DFT results

Rb3Ta(O2)4 [I-42m] / r2SCAN / rigidity modulus 16 GPa / Young's modulus 41 GPa
Zr2NiAl3 [R-3m] / r2SCAN / rigidity modulus 95 GPa / Young's modulus 230 GPa
C40 VSi2 / r2SCAN+rVV10 / rigidity modulus 165 GPa / Young's modulus 384 GPa [measured: shear modulus 142 GPa, Young's modulus 331 GPa]
CaAu [Pm-3m] / r2SCAN / rigidity modulus 21 GPa / Young's modulus 55 GPa
YPd2P2 [I4/mmm] / LDA / rigidity modulus 62 GPa / Young's modulus 165 GPa
TaCd7Zn8Sn16Sb32 [P-4] / r2SCAN+rVV10 / rigidity modulus 21 GPa / Young's modulus 54 GPa
AgCdGaTe3 [Cm] / r2SCAN+rVV10 / rigidity modulus 15 GPa / Young's modulus 40 GPa
La7Mo7O30 [R-3] / r2SCAN+U / rigidity modulus 55 GPa / Young's modulus 143 GPa